Calculated properties

Hf2S2SeTe [P2_1/m] / PET-OMat-S (machine-learned potential) (remark: doubtful: it relaxed to a cell whose proportions differ from the given one's by over 8%) / formation enthalpy -1.3 eV atom⁻¹